crystal, symmetry, system, measured, method, theoretical band gap [eV]
MgCl2, P42/mnm, -1% biaxial strain in the (001) plane, unstrained MgCl2 (R-3m): band gap 9.2 eV, HSE06@PBE, 5.99